{"formula": "amorphous AlN", "case": "reaction Al-N + CH3OH → Al-OCH3 + H-N of one molecule with one Al-N bond, lowest found in a search over such bonds", "xc": "rev-vdW-DF2 on r2SCAN+rVV10 geometries", "remark": "the same calculation in r2SCAN+rVV10 missed its lab check on reaction energies; a learned potential made the glass; the search is unsure in glasses with a metal", "ΔEr with respect to the isolated gas molecule and the empty glass host (exothermic if < 0) [eV]": 1.30}
{"formula": "CH3CCH2* → CH3CCH* + H* on the Al-terminated Ni2Al3(10-11) surface", "xc": "rev-vdW-DF2", "remark": "not checked against measurements", "ΔEr (each adsorbed species calculated separately) [eV]": -0.38}
{"formula": "reaction SiBrN(CH3)2* → N(CH3)2* + SiBr* on Mo/Si-terminated tetragonal MoSi2(110)", "xc": "RPBE//rev-vdW-DF2", "remark": "not checked against measurements", "ΔEr (each adsorbed species calculated separately) [eV]": 0.36}
{"formula": "Si(111) with a monolayer of H (one on each outermost Si atom)", "case": "etch step (*Si)3Si• + ClF3(g) → (*Si)3SiF + ClF2(g) (the dangling bond taking F from ClF3), 1.15 nm² cell", "xc": "HSE06-D3(BJ)//r2SCAN+rVV10", "remark": "not checked against measurements; a structure isn't fully relaxed; other bonds change too", "ΔE (separated reactants → separated products) [eV]": -3.64}
{"formula": "the reaction Ir(EtCp)* + O* → Ir* + cyclo[C(CH2CH3)(O)CHCHCHCH]* on Ir(100)", "xc": "rev-vdW-DF2", "remark": "this method puts whole depositions too far uphill", "ΔEr (each adsorbed species calculated separately) [eV]": 0.67}
{"formula": "a-SiO2 surface, OH coverage 4.1 nm⁻²", "case": "reaction O-H* + O-Fe(C5H5)* → (O)2Fe* + CpH (later ligand exchange; following O-H* + FeCp2 → O-Fe(C5H5)* + CpH; the grafted Fe is bonded to one O and one OH of the surface), 1.45 nm² cell", "xc": "HSE06-D3(BJ)//r2SCAN+rVV10", "remark": "not checked against measurements; its electronic state is in doubt; may be largely strain; one patch of a glass that a learned potential made", "E_rxn to fully separated products [eV]": 0.96}
{"formula": "amorphous phase of GeS2", "case": "reaction Ge-S + NH3 → Ge-NH2 + H-S of one molecule with one Ge-S bond, at one 2.15 Å bond picked for a low transition state, with the attacked Ge bonded to 3 S, and the leaving S to 2 Ge at an angle of 105° to the bond", "xc": "PBE0-D3(BJ) on r2SCAN+rVV10 geometries", "remark": "the same calculation in r2SCAN+rVV10 missed its lab check on reaction energies; a learned potential made the glass; other bonds change too; includes a settling of the glass itself", "ΔEr with respect to the isolated gas molecule and the empty glass host (exothermic if < 0) [eV]": -0.98}
{"formula": "reaction Rh(EtCp)(cod)* → Rh(cyclo[C(CHCH3)CHCHCHCH])(cod)* + H* on Rh(100)", "case": "cod: 1,5-cyclooctadiene", "xc": "RPBE//rev-vdW-DF2", "remark": "this method puts whole depositions too far uphill; an adsorbed state has a lower form, perhaps behind a barrier; an adsorbate's ring lies on the surface, and has nearly left its metal", "ΔEr (each adsorbed species calculated separately) [eV]": -0.50}
{"formula": "Pt(C2H4)F5(a) → PtF5(a) + C2H4(a) on the platinum (111) surface", "xc": "RPBE//rev-vdW-DF2", "remark": "this method puts whole depositions too far uphill", "ΔEr (each adsorbed species calculated separately) [eV]": 0.05}
{"formula": "reaction Ru(EtCp)(dmpd)* + O* → Ru(dmpd)* + cyclo[C(CH2CH3)CHCH(O)CHCH]* on Ru(10-11)", "case": "dmpd: 2,4-dimethylpentadienyl", "xc": "optB88-vdW//rev-vdW-DF2", "remark": "this method puts whole depositions too far uphill", "ΔEr (each adsorbed species calculated separately) [eV]": -2.18}
{"formula": "Ge(111) with a monolayer of H (one on each outermost Ge atom)", "case": "etch step (*Ge)3GeH + H(g) → (*Ge)2GeH2 + *Ge• (H• breaking the Ge-Ge back bond), 1.25 nm² cell", "xc": "HSE06-D3(BJ)//r2SCAN+rVV10", "remark": "not checked against measurements", "product energy minus the sum of the isolated reactant energies [eV]": -0.74}
{"formula": "α-AlF3 (01-12) surface with one additional AlF3 unit on it", "case": "ligand transfer F* + GeCl4 → Cl* + GeFCl3, which hands Cl to the added Al atom (originally bonded to 5 F), 1.92 nm² cell", "xc": "HSE06-D3(BJ)//r2SCAN+rVV10", "remark": "not checked against measurements; the product has a lower form", "ΔE_rxn (separated reactants → separated products) [eV]": 0.74, "energy of the desorbed gaseous product relative to its adsorbed state [eV]": 0.50}
{"formula": "reaction H2* + O* → OH* + H* on Si-terminated Mo3Si(110) precovered with 14.8 Si per nm²", "case": "1.35 nm² cell", "xc": "optB88-vdW//rev-vdW-DF2", "remark": "not checked against measurements; the surface itself rearranges; the layer has a lower arrangement that the search missed", "ΔEr (each adsorbed species calculated separately) [eV]": 0.37}
{"formula": "amorphous phase of Al3O3N", "case": "reaction Al-N + H2 → Al-H + H-N of one molecule with one Al-N bond, at one 1.92 Å bond picked for a low transition state, with the attacked Al bonded to 1 O and 3 N, and the leaving N to 4 Al at angles of 101°, 106° and 133° to the bond", "xc": "r2SCAN+rVV10", "remark": "this method missed its lab check on reaction energies; a learned potential made the glass; other bonds change too; the search is unsure in glasses with a metal", "ΔEr with respect to the isolated gas molecule and the empty glass host (exothermic if < 0) [eV]": 0.49}
{"formula": "reaction Hf(NH2)Cp2Cl2* → Hf(NH2)Cp2Cl* + Cl* on Hf/N-terminated HfN(100)", "xc": "r2SCAN+rVV10//rev-vdW-DF2", "remark": "this method puts whole depositions too far uphill; an adsorbate's ring lies on the surface, and has nearly left its metal", "ΔEr (each adsorbed species calculated separately) [eV]": -0.72}
{"formula": "surface dissociation step CH3N(CH2)CH2CH2N* + * → CH2N(CH2)CH2CH2N* + H* on Co/Si-terminated CoSi2(110)", "xc": "RPBE//rev-vdW-DF2", "remark": "not checked against measurements", "ΔEr (each adsorbed species calculated separately) [eV]": 0.44}
{"formula": "the reaction C2* → 2 C* on Al/Co-terminated CoAl(110)", "xc": "RPBE//rev-vdW-DF2", "remark": "not checked against measurements; the program warned about an electronic state", "ΔEr (each adsorbed species calculated separately) [eV]": -0.20}
{"formula": "the reaction Al(N(CH3)2)2(Cp)* → Al(N(CH3)2)(Cp)* + N(CH3)2* on Al-terminated D023-ZrAl3(110)", "xc": "optB88-vdW//rev-vdW-DF2", "remark": "this method puts whole depositions too far uphill", "ΔEr (each adsorbed species calculated separately) [eV]": -0.52}
{"formula": "CH3CH2I* → C2H5* + I* over Mo(110) carrying 1.1 PhMe/nm²", "case": "1.75 nm² cell", "xc": "r2SCAN+rVV10//rev-vdW-DF2", "remark": "not checked against measurements", "ΔEr (each adsorbed species calculated separately) [eV]": -2.36}
{"formula": "bare IrO2(110)", "case": "etch step *OH + *OH → *O + H2O(g) (H2O forming from OH and a neighbouring OH; once the site has reacted with 2 HCl), 1.20 nm² cell", "xc": "rev-vdW-DF2//r2SCAN+rVV10", "remark": "not checked against measurements; a structure isn't fully relaxed; its electronic state is in doubt; the initial surface may have a lower form", "ΔE to the separated products [eV]": 3.29}
{"formula": "SnF4 (001)", "case": "ligand transfer F* + BCl3 → Cl* + BFCl2, which hands Cl to a top Sn atom (originally bonded to 6 F; already with 2 Cl in place of as many F), 1.65 nm² cell", "xc": "HSE06-D3(BJ)//r2SCAN+rVV10", "remark": "not checked against measurements; a state may be metastable", "ΔE (separated reactants → separated products, most stable surface structure found) [eV]": -0.46}
{"formula": "amorphous Si2N2O with surface concentrations [NH2] = 1.7 nm⁻², [OH] = 3.4 nm⁻² and [NH] = 3.4 nm⁻²", "case": "etch step (*N)(*O)2Si(NH2) + HF(g) → (*O)2SiF(NH2) + *NH (HF breaking the Si-N back bond, with a neighbouring group of the surface as the proton's relay), at the Si that starts bonded to O at 1.63, O at 1.64, N at 1.71 and N at 1.72 Å, whose 1.72 Å bond breaks, 1.18 nm² cell", "xc": "rev-vdW-DF2//r2SCAN+rVV10", "remark": "not checked against measurements; its edge-sharing tetrahedra may be unusually reactive; one patch of a glass that a learned potential made; one site of one small amorphous model; the surface is metastable, as it has a lower form", "product energy minus the sum of the isolated reactant energies [eV]": -0.44}
{"formula": "the reaction SiHF3* → SiF3* + H* on Si-terminated ZrSi2(021) (axes c < a < b)", "xc": "optB88-vdW//rev-vdW-DF2", "remark": "not checked against measurements", "ΔEr (each adsorbed species calculated separately) [eV]": -1.08}
{"formula": "Si0.5Ge0.5(100)(2×1) with two H per dimer (one on each atom)", "case": "etch step F2(g) → F (on the site's neighbour Si) + F (on the site's own Si), with the surface's Si-Si (the named bond) parted (the first reaction of F2 near the Si-Si back bond of (*GeH)(*Si)2SiH), near the site: one Si that starts bonded to Si at 2.35, Si at 2.36, Si at 2.40 and Ge at 2.41 Å, 1.22 nm² cell", "xc": "HSE06-D3(BJ)//r2SCAN+rVV10 with a ωB97M-V cluster correction", "remark": "not checked against measurements; one random arrangement of the alloy", "product energy minus the sum of the isolated reactant energies [eV]": -7.17}